| crystal | space group | case | method | remark | result |
|---|---|---|---|---|---|
| amorphous In-Ga-Zn-O (In:Ga:Zn = 1:3:2) | - | O atom (neighbours Ga at 1.81 Å (which has 4 O), Ga at 1.81 Å (3 O), Zn at 1.97 Å (4 O); 3.06 Å from the defect) at an O vacancy holding one H (charge 0; as H on metal; the missing O was bonded to 2 Ga and 1 Zn; nearest metals Ga at 1.8 Å, Ga at 1.9 Å, Zn at 2.6 Å, Ga at 3.5 Å and Zn at 3.6 Å) | LAK on r2SCAN geometries | not checked against measurements; a learned potential made the glass; this form is never the stable one in HSE06 | ¹⁷O isotropic hfcc -72.8 MHz; principal value of A(¹⁷O) with the smallest magnitude -60.5 MHz; ¹⁷O HFC tensor principal value of intermediate magnitude -60.8 MHz; largest-magnitude principal component of the oxygen-17 hyperfine interaction -97.1 MHz |
| hexagonal titanium diboride (TiB2) | #191 | vacancy-assisted nickel migration, replacing titanium, paired with a vacancy on the Ti sublattice, rich limits from elemental solids or vacancy formation energy falling to zero, secondary compounds ignored | r2SCAN meta-GGA | this method missed its lab check; may not be converged with the cell's size; an upper bound; diffusion in real samples may be far faster | diffusion activation energy at the equilibrium vacancy concentration under Ti-rich conditions 9.86 eV; diffusion activation energy at the equilibrium vacancy concentration under B-rich conditions 6.49 eV |
| monoclinic hafnium(IV) oxide | #14 | W_Hf defect, overall spin moment 2 μB when the defect charge is -2, 1 μB when it is -3, metastable arrangement when it is -2 | HISS | one charge is never the lowest (negative U); the same atoms are lower as another defect; such values missed their lab check | energy released on relaxing charge state -2 from the equilibrium geometry of charge state -3 to its own 1.51 eV |
| vacuum-separated HfO2 (001) slab containing 6 cation planes and constructed from the non-centrosymmetric orthorhombic structure (space group Pca2_1) | - | polar axis c, 1×2 cell, with 2 × (OH⁻ added on the positive face and H⁺ added on the negative face), doped with 1 Ta for Hf and 1 N for O per 52 Å² cell, dopants in the middle layers | r2SCAN+rVV10 | not checked against measurements | shortest d(Ta–N) 2.13 Å; avg. bond-vector change (far from dopants) 0.01 Å |
| diffusion of the interstitial H along the Σ5 (310)[001] symmetric tilt grain boundary in diamond-cubic Si | - | charge state of the defect: 0 | r2SCAN meta-GGA | not checked against measurements | E_m along [001] 0.63 eV; E_m along [1-30] 0.56 eV; minimum migration barrier over directions, relative to the bulk value 0.17 eV; migration barrier in the easiest direction minus the bulk's, plus the segregation energy -0.32 eV |
| cubic cobalt monoaluminide (CoAl) | #221 | - | RPBE on rescaled PBEsol geometries | not checked against measurements | bulk ballistic conductance per unit area along [111] at 300 K 0.421 ×10¹⁵ S/m² |
| densified vitreous SiO2 | - | one CH4 molecule, at the bottleneck of one simulation cell, within a ring of 8 Si and 8 O, centered 1.65 Å from the nearest atom of the unperturbed glass, shortest contact H···O 1.94 Å | r2SCAN+rVV10 | the glass is a bond-switching model | jump length across the barrier 6.6 Å; net displacement of the most displaced host atom in the barrier-crossing event 0.6 Å; single-jump E_a from the less stable side (coarser settings) 1.16 eV; E_m of that single hop from its lower-energy site (coarser settings) 2.65 eV |
| 3-layer stack of BN in Ab Bc Cb stacking | - | site letters run upward through the stack, cations lowercase and anions uppercase | r2SCAN+rVV10 | not checked against measurements | valence-band maximum (VBM) at K vs. vacuum above the slab -5.973 eV; proportion of the valence-band-edge state localised in layer 1 from the bottom 100 %; proportion of the valence-band-edge state localised in layer 2 from the bottom 0.00 %; proportion of the valence-band-edge state localised in layer 3 from the bottom 0.00 %; CBM at M vs. vacuum (top surface) -1.127 eV; layer 1 contribution to the CBM (layers counted from the bottom) 16 % |
| NH2O⁻ attack on cluster-modeled low-k organosilicate (Si(OSiH3)3-CH3) in water with Si-C bond rupture | - | plus 3 explicit H2O, etchant conc. 1 M, proceeding associatively | LC-ωPBE-D3(BJ)/SMD//B3LYP-D4 | this method missed its lab check | Gibbs energy change ΔG for forming the prereaction complex from the separated reactants at 25 °C 36.8 kJ/mol; relative Gibbs energy of TS1 (Si-O formation, 25 °C, separated reactants taken as zero) 65.9 kJ/mol; relative Gibbs energy of intermediate 1 (adduct, 25 °C, separated reactants = 0) 31.8 kJ/mol; ΔG(separated reactants → transition state 2) for forming the Si–O bond at 25 °C 74.4 kJ/mol; ΔG of the second intermediate vs. separated reactants (adduct, 25 °C) 63.3 kJ/mol; Gibbs energy of the third transition state relative to the separated reactants (Si-C breaks and H transfer, 25 °C) 130.0 kJ/mol |
| surface-hydroxylated (0001) α-Al2O3 (areal density of bridging OH = 15.3 nm⁻²) | - | F atom (bonded to Br; accepting 2 H bonds from O; one of 3 alike) of intact adsorbed BrF3, areal coverage of 0.73 per square nanometer | r2SCAN+rVV10 | - | fluorine–bromine bond length 1.90 Å; shortest HB length r_HB (H to acceptor, accepted from O–H) 1.84 Å; perpendicular height above the outermost heavy atom of the adsorbate-free substrate 2.4 Å |
| β-Si3N4 | P63/m | O on N's site next to a vacancy of N, charge -1, spin 1/2, on the N site with 3 Si at a mean 1.73 Å and the N site with 3 Si at a mean 1.74 Å, about Cs symmetry, nucleus: N with 3 Si at 1.72 to 1.78 Å, 3.28 Å from the atom with the most spin, mean of 2 alike | r2SCAN on HSE06 geometries | - | ¹⁴N nuclear quadrupole coupling constant -2.42 MHz; spin-up minus spin-down electron count in the atom's Voronoi cell 0.029 electrons |
| zircon (ZrSiO4) | - | V_O defect, lowest-energy structure taken separately for each charge | HSE06 hybrid DFT | the supercell may bias an open shell's anisotropy; not checked against measurements | lowest eigenvalue of the elastic dipole tensor in charge state -1, with the Fermi level at the VBM (positive for lattice expansion) -4.6 eV; median eigenvalue of P_ij for q = -1 and E_F = E_v (positive = lattice expansion) 1.9 eV; elastic dipole tensor, max. principal value (q = -1, E_F at VBM, > 0 for expansion) 3.5 eV |